First-principles data

As measured, unstrained VC0.5 (alloy, orthorhombic, Pbcn) has a band gap of 0 eV (a metal, no gap). Calculations on CV2 (P-3m1) (uniaxial strain ε = -2.4% along [11-20]) with HSE06 yield a calculated VBM–CBM gap of 0.00 eV.

With HSE03, we obtain for BaZnGeSi2 (I-4m2) a calculated VBM–CBM gap of 0.00 eV.

With LDA, we obtain for ordered In0.4Al0.6N (R3m) (under 5 GPa pressure) a calculated VBM–CBM gap of 1.03 eV.

Calculations on Hf2Zr2Co4ZnCd (C2) with HSE06 yield a calculated VBM–CBM gap of 0.00 eV.

With HSE06, we obtain for BeCd2Zn5S8 (R3m) a calculated VBM–CBM gap of 2.71 eV.

With HSE06, we obtain for Cs2ThAu2Se4 (C2/m) a calculated VBM–CBM gap of 2.13 eV.

With MN12-SX, we obtain for PdGa2S4 (C2/m) (with the lattice vectors of FeGa2S4) a calculated VBM–CBM gap of 0.00 eV.

Calculations on Nb2AuC (R-3m) (+0.5% biaxial strain in the (10-10) plane) with PBEsol yield a calculated VBM–CBM gap of 0.00 eV.